Calculated properties

Q: What does r²SCAN give for CsCl-type ZnZr (remark: doubtful)?
A: The ρ(300 K) is 27.9 μΩ cm.

Task: estimate the r²SCAN result for AuPtBa₂ [Amm2, No. 38].
Answer: frequency of the lowest Γ-point optical mode (negative values denote imaginary frequencies) 46.60 1/cm

Q: What does r2SCAN+D3(BJ) give for MoTiS₄ [R3m, No. 160] (-0.8% uniaxial strain along [1-100])?
A: The mean transverse strain ε_trans is 0.184 %.

Task: estimate the HSE06 result for V₅Ta₂ [I4/mmm, No. 139].
Answer: formation energy 0.02 eV atom⁻¹

Q: What does PET-OMat-S (machine-learned potential) give for IrLaC₂ [Cmcm, No. 63]?
A: The formation energy is -0.29 eV atom⁻¹.

Task: estimate the GGA-PBEsol result for AlCdLiS₃ [Cm, No. 8].
Answer: frequency of the lowest Γ-point optical mode (negative values denote imaginary frequencies) 69.42 1/cm, ε∞ (isotropic average) 4.969 and directionally averaged long-wavelength refractive index 2.229

Task: estimate the RPA@r2SCAN result for AgNiSc₂ [Fm3̄m, No. 225].
Answer: formation energy -0.32 eV atom⁻¹

Q: What does r2SCAN+rVV10 give for ZnCuNiLu [R3m, No. 160]?
A: The cell volume per atom is 15.7 Å3/atom.

Q: What does GGA-PBEsol give for TiTa2VC3 [R3m]?
A: The density of states N(E) averaged over approximately EF ± 0.2 eV is 0.617 states/eV per atom.

Q: What does OFR2 give for AlCr₂B₂ MAB phase?
A: The cell volume per atom is 9.3 Å3/atom.

Q: What does r2SCAN+D3(BJ)-ATM give for Zn₈SeTe₇ [P4̄m2, No. 115]?
A: The calculated bandgap energy is 1.72 eV.

Q: What does HSE06 give for Fe₂CrCSn [P4/mmm, No. 123] (+3% uniaxial strain along [001], other dimensions held) (remark: doubtful)?
A: The frequency of the lowest Γ-point optical mode (negative values denote imaginary frequencies) is 109.3 1/cm.

Q: What does HSE06 give for Al₃NAs₂ [I4̄m2, No. 119] (at 16 GPa)?
A: The calculated direct band gap is 1.531 eV.

Q: What does LDA give for ZnTl₂GeS₄ [I4̄2m, No. 121]?
A: The K0 is 42 GPa.

Task: estimate the HSE06 result for SnGa₂Zn₂ [P3̄m1, No. 164] (remark: doubtful: it relaxed to a cell whose proportions differ from the given one's by over 8%).
Answer: formation energy 0.12 eV atom⁻¹

Task: estimate the OFR2 result for RhAgRbKF₆ [F4̄3m, No. 216].
Answer: conduction-band effective mass 0.93 m_e

Task: estimate the r²SCAN result for YLiSSe [R3m, No. 160] (remark: without LO-TO splitting).
Answer: highest-frequency Γ mode without LO–TO splitting 296 1/cm

Task: estimate the optB88-vdW result for SnSi₅ [P3m1, No. 156].
Answer: formation energy 0.12 eV atom⁻¹

Task: estimate the r2SCAN+SOC result for Sn₉Si [R3m, No. 160].
Answer: density of states N(E) averaged over approximately EF ± 0.2 eV 0.033 states/eV per atom

Task: estimate the HSE06 result for AgFrS [Cmcm, No. 63].
Answer: calculated direct band gap 2.662 eV

Q: What does GGA-PBEsol give for ZrIrSb [F-43m]?
A: The orientationally averaged effective hole mass (harmonic average) is 0.361 m_e, the Voigt–Reuss–Hill shear modulus is 75.05 GPa, the E_VRH is 195.5 GPa, the elastic constant C11 is 259.4 GPa and the elastic constant C12 is 118.2 GPa.

Task: estimate the LDA result for RuCo2NiSi8 [P4/mmm] (+3% biaxial strain in the (001) plane).
Answer: density of states N(E) averaged over approximately EF ± 0.4 eV 0.400 states/eV per atom

Q: What does GGA-PBEsol give for CsRbCdZn2O4 [Cm]?
A: The static dielectric constant is 13.7.

Q: What does rSCAN give for GaRh [Pm3̄m, No. 221] (on the lattice of CoGa)?
A: The density of states N(E) averaged over approximately EF ± 0.2 eV is 0.277 states/eV per atom and the avg. Fermi velocity vF is 5.903 10⁵ m/s.